crystal; symmetry; case; theory; result
LaSc2O4; Cmcm; -; isotropic Eliashberg theory in r²SCAN; superconducting transition temperature from isotropic Eliashberg theory 0.1 K
Zr2Al3; Fdd2; -; isotropic Eliashberg theory in r²SCAN; superconducting transition temperature from isotropic Eliashberg theory 0.0 K
Sc2TiN3; Immm; -; isotropic Eliashberg theory in r²SCAN; superconducting transition temperature from isotropic Eliashberg theory 0.7 K
ScBC; P63/mmc; -; isotropic Eliashberg theory in r²SCAN; superconducting transition temperature from isotropic Eliashberg theory 0.0 K
Ti3ON; R3c; -; isotropic Eliashberg theory in r²SCAN; superconducting transition temperature from isotropic Eliashberg theory 7.9 K
CaRhGe; P4/nmm; spin-orbit: if heavy; isotropic Eliashberg theory in r²SCAN; superconducting transition temperature from isotropic Eliashberg theory 0.0 K
Sc2HfS4; Cmmm; -; isotropic Eliashberg theory in r²SCAN; superconducting transition temperature from isotropic Eliashberg theory 3.9 K
HfZr9In2; Pmmm; spin-orbit: if heavy; Eliashberg theory (on r²SCAN's linear response, with PBEsol's spin-orbit correction); "superconducting transition temperature from isotropic Eliashberg theory 6.6 K; anisotropic Eliashberg Tc (r2SCAN, with any spin-orbit correction) 6.9 K; electron-phonon coupling strength 0.87; Allen-Dynes logarithmic average frequency ωln (r2SCAN, any SOC correction included) 12.9 meV; Sommerfeld coefficient γ (r2SCAN, SOC-corrected where applicable) 61.19 mJ/(mol K²); clean-limit London penetration depth 84 nm"
Y3Pd2; R-3; -; isotropic Eliashberg theory in PBEsol; superconducting transition temperature from isotropic Eliashberg theory 1.8 K
In3S4; Fd-3m; -; isotropic Eliashberg theory in PBEsol; superconducting transition temperature from isotropic Eliashberg theory 9.8 K
Y6Ag2In; Immm; -; isotropic Eliashberg theory in PBEsol; superconducting transition temperature from isotropic Eliashberg theory 0.5 K
In4As3S; I-42m; -; isotropic Eliashberg theory in r²SCAN; superconducting transition temperature from isotropic Eliashberg theory 0.2 K
Sc3Se2S2; C2/m; -; isotropic Eliashberg theory in PBEsol; superconducting transition temperature from isotropic Eliashberg theory 0.0 K
Sc4Pd2In5; P2/m; -; isotropic Eliashberg theory in r²SCAN; superconducting transition temperature from isotropic Eliashberg theory 1.4 K
YAl2Si2; P-3m1; -; isotropic Eliashberg theory in r²SCAN; superconducting transition temperature from isotropic Eliashberg theory 0.0 K
δ-NiIn; -; -; isotropic Eliashberg theory in r²SCAN; superconducting transition temperature from isotropic Eliashberg theory 0.0 K